First-principles data

According to HSE06, InAlSe2 (P-1) has a hole effective mass (harmonic mean over directions) of 0.311 m0.
According to r2SCAN+SOC, a Zn dopant on an In site in In2AuTi (P4/mmm) (1-in-16 replacement) has a mean density of states in a window of roughly ±0.4 eV centred on E_F of 0.537 states/eV per atom.
At the WC level, a neutral Sb vacancy defect in BiTi2Sc2Sb (I4mm) (30 atoms per supercell, pure elements as reference) (remark: doubtful: it includes the strain energy of another functional's geometry) shows an energy of formation of 4.45 eV.
According to HISS, an O dopant on a N site in Zr3GeN (Cmcm) (1-in-6 replacement) has a mean density of states in a window of roughly ±0.4 eV centred on E_F of 0.319 states/eV per atom.
At the HSE06 level, a neutral Y vacancy in Sr3Mg4Y (P4/mmm) (32-atom cell) shows a mean density of states in a window of roughly ±0.4 eV centred on E_F of 0.728 states/eV per atom.
According to HSE06, the (100) surface of MgAg2GeTe4 (I-42m) (6.3 Å film) has a ⟨d_NN⟩ of 2.645 Å, a separation of the film's two opposite outermost atomic planes of 5.900 Å and a shortest interatomic distance of 2.577 Å.
At the SevenNet-l3i5 (machine-learned potential) level, ordered Hf0.5Ti0.5NiSi0.75Ge0.25 (Cm) shows a ΔH_f of -0.75 eV per atom.
At the PBEsol level, GaNbZr (I4/mmm) (remark: without LO-TO splitting) shows a highest phonon wavenumber at q = 0 (without LO–TO splitting) of 261 1/cm.